Q: What does r2SCAN give for PbIn2O5 (Pnma) (temperature: 300)?
A: The lattice thermal conductivity in its best direction at 300 K by the Boltzmann equation in r2SCAN is 2.71 W/(m K), the mean lattice thermal conductivity with one isotope of each element at 300 K by the Boltzmann equation in r2SCAN is 1.93 W/(m K), the share of the heat-carrying phonons' scattering that is by four-phonon collisions at 300 K by the Boltzmann equation in r2SCAN is 10.0 %, the free path beyond which half of the heat is carried at 300 K by the Boltzmann equation in r2SCAN is 17.8 nm, the lattice thermal conductivity along a at 300 K by the Boltzmann equation in r2SCAN is 1.89 W/(m K) and the lattice thermal conductivity along b at 300 K by the Boltzmann equation in r2SCAN is 2.71 W/(m K).

Q: What does Boltzmann equation in r²SCAN, with O's mass set to 4 give for cubic BaSnO3 (Pm-3m) (temperature: 300, grain: 20, mass of: O, mass: 4.0)?
A: The mean lattice thermal conductivity at 300 K by the Boltzmann equation in r2SCAN, with one element's mass changed is 14.22 W/(m K), the lattice thermal conductivity in its best direction at 300 K by the Boltzmann equation in r2SCAN, with one element's mass changed is 14.22 W/(m K), the lattice thermal conductivity in its worst direction at 300 K by the Boltzmann equation in r2SCAN, with one element's mass changed is 14.22 W/(m K), the ratio of the best direction's lattice thermal conductivity to the worst's at 300 K by the Boltzmann equation in r2SCAN, with one element's mass changed is 1.00, the mean lattice thermal conductivity with one isotope of each element at 300 K by the Boltzmann equation in r2SCAN, with one element's mass changed is 14.91 W/(m K) and the mean width of the phonons, as a share of their frequency, at 300 K by the Boltzmann equation in r2SCAN, with one element's mass changed is 2.12 %.

Task: estimate the r²SCAN+U result for monoclinic NiZnP$_4$O$_{12}$ (C2/c, No. 15).
Answer: formation energy -2.27 eV/atom

Task: estimate the r2SCAN result for the (021) facet of orthorhombic Pd$_3$Ba$_2$ (Cmce, No. 64).
Answer: surface energy 0.67 J/m2

Q: What does PBEsol give for the (113) facet of tetragonal Ni$_{13}$Ti$_3$ (P4/mmm, No. 123)?
A: The surface energy is 2.60 J/m2.

Q: What does r²SCAN+rVV10 give for monoclinic InRh$_2$As (P2$_1$, No. 4)?
A: The density is 10.22 g/cm³, the energy above competing phases is 106 meV/atom, the cohesive energy is 4.77 eV/atom and the states at Fermi level is 0.17 per eV per atom.

Q: What does HSE06 give for triclinic Cr$_5$P$_4$O$_{16}$ (P-1, No. 2)?
A: The free path beyond which half of the heat is carried at 300 K by the Boltzmann equation in HSE06 is 34.2 nm and the share of the heat-carrying phonons' scattering that is by four-phonon collisions at 300 K by the Boltzmann equation in HSE06 is 15.9 %.

Task: estimate the r2SCAN result for monoclinic Ta$_{12}$K$_3$O$_{31}$ (Pm, No. 6).
Answer: magnetic moment 0.00 μB/atom

Q: What does r²SCAN+D4 give for monoclinic Mo$_5$Ti (C2/m, No. 12)?
A: The density is 9.42 g/cm³, the energy above competing phases is 2 meV/atom and the states at Fermi level is 0.53 per eV per atom.

Task: estimate the the bands' velocities (r²SCAN, with PBEsol's spin-orbit correction) result for orthorhombic ZnPtSc (Cmcm, No. 63).
Answer: plasma energy in r2SCAN 4.50 eV

Q: What does HSE06 give for tetragonal Zn$_2$HgMgSe$_4$ (I-42m, No. 121)?
A: The computed least direct gap is 1.98 eV.

Task: estimate the r2SCAN result for YMg4Cu (Cmmm).
Answer: bulk modulus 49 GPa

Q: What does r2SCAN give for Fe3Co4Ga (P4/mmm)?
A: The density is 8.56 g/cm³, the energy above competing phases is 0 meV/atom, the cohesive energy is 4.71 eV/atom and the states at Fermi level is 0.17 per eV per atom.

Q: What does r²SCAN+rVV10 give for orthorhombic Bi$_3$PbNa$_4$ (Pmma, No. 51)?
A: The volume is 27.8 Å³/atom.

Task: estimate the a learned potential, in random cells that it relaxed and DFT didn't result for rhombohedral AlSc$_3$O$_6$ (R-3, No. 148) (pair: Al Sc).
Answer: ordering energy by a learned potential, in cells that it relaxed and DFT didn't 94 meV per atom

Task: estimate the r2SCAN result for the (201) surface of HfTaC (Pnma).
Answer: work function 4.03 eV

Task: estimate the r²SCAN+rVV10 result for rhombohedral BiYTe$_3$ (R3m, No. 160).
Answer: bulk modulus 30 GPa

Q: What does Meep, on r²SCAN give for tetragonal BiY$_2$O$_2$ (I4/mmm, No. 139)?
A: The wire-grid extinction ratio at 365 nm is 11.6 dB and the wire-grid transmittance at 365 nm is 77 %.

Q: What does r2SCAN give for Cd3TeS2 (Cc)?
A: The formation energy is -0.71 eV/atom.

Q: What does r2SCAN give for trigonal BiY$_3$Se$_2$ (P-3m1, No. 164)?
A: The resistivity at 300 K is 57.5 μΩ cm.

Q: What does the Boltzmann equation for a metal (on r²SCAN's electron-phonon coupling, with PBEsol's spin-orbit correction) give for β-tin (I4$_1$/amd, No. 141)?
A: The mean free path of electrons at 300 K in r2SCAN, with any correction for spin-orbit coupling is 8.6 nm, the phonon-limited resistivity at 300 K is 11.26 μΩ cm, the resistivity at 300 K of a square wire 8 nm wide in r2SCAN, with any correction for spin-orbit coupling is 13.9 μΩ cm, the Drude lifetime of the electrons at 300 K in r2SCAN, with any correction for spin-orbit coupling is 5.5 fs, the ratio of the highest to the lowest resistivity by direction in r2SCAN, with any correction for spin-orbit coupling is 1.68 and the phonon-limited resistivity at 300 K along the best direction in r2SCAN, with any correction for spin-orbit coupling is 9.74 μΩ cm.
Measurements on Sn (I41/amd) find a resistivity of 11.5 μΩ cm (293 K, bulk).

Task: estimate the HSE06 result for monoclinic cadmium metagermanate (C2/c, No. 15).
Answer: computed band gap 3.27 eV

Q: What does AMSET without the carriers' screening of phonons (r²SCAN's bands fitted to HSE06's, without spin-orbit coupling) give for hexagonal Sr$_3$BO$_3$As (P6$_3$/mmc, No. 194) (temperature: 900, bands: hse06, carriers: holes, doping: 19)?
A: The Seebeck coefficient with 10¹⁹ holes per cm³ at 900 K by AMSET is 554 μV/K, the peak power factor with holes at 900 K by AMSET is 3.3 μW/(cm K²), the peak power factor with holes at 900 K by AMSET along the best axis is 7.5 μW/(cm K²), the ratio of the best axis's peak power factor with holes at 900 K by AMSET to the worst axis's at that doping is 6.0 and the peak figure of merit with holes at 900 K for an assumed lattice is 0.28.

Task: estimate the r2SCAN result for the (021) surface of Al4CO4 (Cmc21) (remark: may be polar).
Answer: surface energy 1.90 J/m2